We ran DFT (PBEsol) on tetragonal Al4Ga3Ba2Ge (P-4m2) and found that its DOS within ~0.4 eV of EF is 0.269 states/eV per atom.
We ran vdW-DF-cx on a S_{Se} center (site 3 of 5) in triclinic Zr3Hf2Se10 (P-1) (substitution level 1/20) (remark: doubtful: it includes the strain energy of another functional's geometry) and found that its substitution energy is -0.54 eV.
When Sr2Bi2O2S3 (C2/m) is calculated with HSE06 hybrid DFT, the computed band gap is 2.13 eV.
We ran HSE06 hybrid DFT on a S_{O} center (site 3 of 3) in monoclinic BiLa3O3 (C2/m) (S doping level: 8.33%) and found that its cell length a is 13.91 Å, its cell length b is 4.181 Å, its lattice parameter c is 12.70 Å, its average distance from the impurity site to the 4 nearest atoms is 2.826 Å and its change in cell volume per atom is 3.046 %.